First-principles data

## reaction Mo(PhEt)2* → Mo(PhEt)* + PhEt* on Mo(110) precovered with 4.6 NH per nm², 1.75 nm² cell, PhEt: ethylbenzene
harmonic transition-state theory on optB88-vdW//rev-vdW-DF2 results
remark: the same calculation in rev-vdW-DF2 missed its lab check on clean surfaces' barriers; the path may rise further; any barrier to entering the layer is left out; only an estimate, as no saddle converged; may be too fast, as any rise to the separated fragments isn't counted
log10 of the reactive sticking probability at 300 °C, assuming no blocking by the layer: -3.5

## the reaction CH3CH2OH* → CH2CH2OH* + H* on Rh(111) precovered with 3.0 PF3 per nm², 1.01 nm² cell
harmonic transition-state theory on optB88-vdW//rev-vdW-DF2 results
remark: the same calculation in rev-vdW-DF2 missed its lab check on clean surfaces' barriers; any barrier to entering the layer is left out
log10 of the reactive sticking probability at 300 °C, assuming no blocking by the layer: -1.8

## SiH$_3$N(CH$_3$)$_2$* → N(CH$_3$)$_2$* + SiH$_3$* step on a mixed Ni/Si-terminated NiSi(111) slab carrying 1.9 co-adsorbed Cp per nm², 1.54 nm² cell
harmonic transition-state theory on rev-vdW-DF2 results
remark: this method missed its lab check on clean surfaces' barriers; a lower path, on which other bonds change too, may exist; any barrier to entering the layer is left out; may be too fast, as any rise to the separated fragments isn't counted
log10 of the reactive sticking probability at 300 °C, assuming no blocking by the layer: -3.8

## reaction Co(acac)2* → Co(acac)* + acac* on Al/Co-terminated CoAl(110), acac: acetylacetonate
harmonic transition-state theory on RPBE//rev-vdW-DF2 results
log₁₀ of the surface reaction probability per collision from the gas phase at 300 °C: -16.5

## Si$_2$Cl$_6$* dissociation to SiCl$_2$SiCl$_3$* + Cl* on the (10-12) face of Si-terminated NbSi$_2$ carrying 6.5 CH$_3$ per nm², 1.53 nm² cell
harmonic transition-state theory on RPBE//rev-vdW-DF2 results
remark: the surface itself rearranges; the layer rearranges into a higher form than its reference, and a lower one may exist; may include a further rebuilding of the surface; any barrier to entering the layer is left out; no saddle, and the path may rise further; may be too fast, as any rise to the separated fragments isn't counted
log10 of the reactive sticking probability at 300 °C, assuming no blocking by the layer: -36.0

## elementary step *N$_2$H$_4$ → 2 *NH$_2$ on Ir(211) in the presence of 9.1 preadsorbed NH species per nm², 1.09 nm² cell
harmonic transition-state theory on optB88-vdW//rev-vdW-DF2 results
remark: the same calculation in rev-vdW-DF2 missed its lab check on clean surfaces' barriers; the barrier may be too high, as the path starts above the reactants' lowest state; the saddle has no imaginary mode on a rigid slab; the layer rearranges into a higher form than its reference, and a lower one may exist; the barrier may be too low, as DFT didn't follow the whole path; any barrier to entering the layer is left out
log10 of the reactive sticking probability at 300 °C, assuming no blocking by the layer: -1.7

## elementary step SiF$_2$I$_2$* → SiF$_2$I* + I* on Si-terminated MoSi$_2$(10-11) (hexagonal phase)
harmonic transition-state theory on RPBE//rev-vdW-DF2 results
log₁₀ of the surface reaction probability per collision from the gas phase at 300 °C: -11.9

## dissociation of adsorbed SiH$_2$I$_2$ into adsorbed SiH$_2$I and I on the Cl-covered, Si-terminated TaSi$_2$(10-12) surface (9.2 Cl nm⁻²), 1.53 nm² cell
harmonic transition-state theory on r2SCAN+rVV10//rev-vdW-DF2 results
remark: the same calculation in rev-vdW-DF2 missed its lab check on clean surfaces' barriers; the layer has a lower arrangement that the search missed; the barrier may be too high, as the path starts above the reactants' lowest state; the surface itself rearranges; counts from the reactant's rearranged layer; the top may be too high, as its layer is in a higher form than the reactant's; may include a further rebuilding of the surface; the layer is metastable; DFT didn't follow the whole path
log10 of the reactive sticking probability at 300 °C, assuming no blocking by the layer: -25.7

## reaction Co(Me-amd)2* → Co(CH3NC(CH3)NCH2)(Me-amd)* + H* on Co/Si-terminated CoSi(100) precovered with 2.6 Me-amd per nm², 1.56 nm² cell, Me-amd: N,N'-dimethylacetamidinate
harmonic transition-state theory on rev-vdW-DF2 results
remark: this method missed its lab check on clean surfaces' barriers; the surface itself rearranges; the layer rearranges into a higher form than its reference, and a lower one may exist; any barrier to entering the layer is left out; may be too fast, as any rise to the separated fragments isn't counted
log10 of the reactive sticking probability at 300 °C, assuming no blocking by the layer: -8.0

## AlI$_3$* → AlI$_2$* + I* on Cl-precovered Al/Sc-terminated Al$_3$Sc(111) (8.6 Cl/nm²), 1.16 nm² cell
harmonic transition-state theory on r2SCAN+rVV10//rev-vdW-DF2 results
remark: the same calculation in rev-vdW-DF2 missed its lab check on clean surfaces' barriers; the saddle has no imaginary mode on a rigid slab; any barrier to entering the layer is left out; may be too fast, as any rise to the separated fragments isn't counted
log10 of the reactive sticking probability at 300 °C, assuming no blocking by the layer: -7.6

## reaction Rh(CH2CHCH2)(CO)2* → Rh(CO)2* + CH2CHCH2* on Si-terminated MnP-type RhSi(011) (axes b < a < c) precovered with 7.6 Cl per nm², 1.58 nm² cell
harmonic transition-state theory on rev-vdW-DF2 results
remark: this method missed its lab check on clean surfaces' barriers; the barrier may be too high, as the path starts above the reactants' lowest state; the layer rearranges into a higher form than its reference, and a lower one may exist; may be too fast, as any rise to the separated fragments isn't counted
log10 of the reactive sticking probability at 300 °C, assuming no blocking by the layer: -2.3

## reaction SiHCl3* → SiHCl2* + Cl* on Si-terminated IrSi(011) (axes b < a < c) precovered with 3.8 PF3 per nm², 1.57 nm² cell
harmonic transition-state theory on RPBE//rev-vdW-DF2 results
remark: a lower path, on which other bonds change too, may exist; may be too fast, as any rise to the separated fragments isn't counted
log10 of the reactive sticking probability at 300 °C, assuming no blocking by the layer: -25.3